Calculated properties

r2SCAN+rVV10 run on clean Si(001)-(2×1) surface, band of the rock of AsH2 bonded to Ge (one mode per cell) at the reacting site after the step AsH3(g) → AsH2* + H* (at neighbouring atoms of two dimers in one row (bare Ge and bare Ge)), simulation cell of 2.4 nm² (remark: the product may have lower forms) finished: ω_harm = 617 1/cm, harmonic frequency ω of the deuterated analog (D for H) = 441 1/cm